Simulation summary

Calculations on P at the O position (PO) in corundum-type gallium(III) oxide with DD-RSH-CAM yield a P off-site displacement, q = +5 of 1.90 Å.